Task: estimate the HSE06-D3(BJ)//r2SCAN+rVV10 result for the etch step (*O)SiF3 + CH3F(g) → *OCH3 + SiF4(g) (CH3F breaking the last Si-O back bond; once the site has reacted with 2 HF) on amorphous SiO2 with 4.1 OH per nm² (at the Si that starts bonded to F at 1.56, F at 1.57, F at 1.57 and O at 1.60 Å, whose 1.60 Å bond breaks, 1.45 nm² cell) (remark: not checked against measurements; one patch of a glass that a learned potential made; one site of one small amorphous model; the surface is metastable, as it has a lower form).
Answer: adsorption energy of the pre-reaction complex (negative if exothermic) -0.33 eV, reaction energy from separated reactants to separated products 0.14 eV, reaction energy from separated reactants to separated products at the most favorable site found -0.07 eV and energy of the adsorbed products relative to the separated reactants -0.16 eV

Task: estimate the r2SCAN+rVV10 result for the reaction Si3H8(g) → SiH(SiH3)2* + H* (dissociative adsorption) at the two atoms of one dimer (bare Si and bare Si) on otherwise hydrogen-terminated Si(001) 2x1 surface (2.36 nm² cell) (remark: not checked against measurements).
Answer: precursor-state adsorption energy before reaction (negative = bound) -0.60 eV and reaction energy from separated reactants to product -2.69 eV